V_O with added S near the a-SiO2/a-InGaZnO4 interface (model 2), 1.7 Å into the amorphous SiO2 from interface 1 / TASK (remark: one site in one model; a metastable level in HSE06; the same calculation in HSE06 missed its lab check) / thermodynamic charge-state transition energy (+2/+1) measured from the valence band top of amorphous InGaZnO4 1.16 eV
an O vacancy with added H near the interface of amorphous Al2O3 on amorphous InGaZnO4, 5.1 Å into the amorphous Al2O3 from interface 1 / r2SCAN (remark: one site in one model; one charge is only metastable; the passivant doesn't stay bonded at the defect; the same calculation in HSE06 missed its lab check) / thermodynamic charge-state transition energy (+3/+1) measured from the valence band top of amorphous InGaZnO4 1.84 eV